Simulation summary

Formula; Space group; System; Method; Remark; Result
orthorhombic Mg₃RuPd₂InPb₂; Amm2; lattice parameters set to Mg₃RuPd₂InGe₂ values; rev-vdW-DF2; doubtful; DOS near E_F (about ±0.2 eV) 0.387 states/eV per atom
Sc2TiPd; P4/mmm; on the lattice of Sc2ZrPd; r²SCAN; doubtful; "DOS near E_F (about ±0.2 eV) 1.331 states/eV per atom; average v_F 2.338 10⁵ m/s"
NbSnS2Se2; R3m; at 3 GPa; HSE; -; DOS near E_F (about ±0.2 eV) 0.424 states/eV per atom
rhombohedral GaCoF₆; R3̄; -; r2SCAN+rVV10; doubtful: the run may have ended in a false, metastable or unconverged electronic or spin state; "DOS near E_F (about ±0.2 eV) 0.646 states/eV per atom; spin polarization around the Fermi energy -100 %"
cubic BaPdZn₃; Pm3̄m; pressure: 6 GPa; r²SCAN; -; DOS near E_F (about ±0.2 eV) 0.450 states/eV per atom
rhombohedral NiCu₄Al₂; R3̄m; uniaxially strained by +2.4% along [112̄0]; HSE; -; DOS near E_F (about ±0.2 eV) 0.257 states/eV per atom
tetragonal MoMn₂Al₅; I4/mmm; uniaxially strained by -1.5% along [100]; GGA-PBEsol; -; "DOS near E_F (about ±0.2 eV) 0.582 states/eV per atom; spin polarization around the Fermi energy -6.66 %; maximum site-projected spin moment 2.076 μ_B; strain energy 1.054 meV/atom; tension-positive uniaxial stress -1.675 GPa"
Nb2As2P; Cm; on the lattice of Mo2As2P; HSE; -; DOS near E_F (about ±0.2 eV) 0.416 states/eV per atom
cubic CrRu₃; Pm3̄m; -; WC; -; "DOS near E_F (about ±0.2 eV) 1.058 states/eV per atom; average v_F 4.382 10⁵ m/s"
LaCoPdSb2; P4/nmm; -; WC; -; DOS near E_F (about ±0.2 eV) 0.484 states/eV per atom
Mg2Pt4B; Cmmm; -3% biaxial strain in the (001) plane, other dimensions held; HSE; doubtful: differences from other cells or methods may come from unequal k-meshes, smearings or other settings; DOS near E_F (about ±0.2 eV) 0.215 states/eV per atom
Zr2Pt6B; Fm-3m; -; r²SCAN; -; DOS near E_F (about ±0.2 eV) 1.062 states/eV per atom
HgAsP; C2; -3.6% uniaxial strain along [010]; HSE; -; DOS near E_F (about ±0.2 eV) 0.161 states/eV per atom
tetragonal WRu₈; I4/mmm; -; r²SCAN; -; DOS near E_F (about ±0.2 eV) 1.042 states/eV per atom
orthorhombic RhAs (rhodium monoarsenide); Pnma; -; WC; -; DOS near E_F (about ±0.2 eV) 0.490 states/eV per atom
tetragonal CuSnSb₂; I4̄2d; (001) biaxial strain, ε = +1.5%; HSE; -; DOS near E_F (about ±0.2 eV) 0.449 states/eV per atom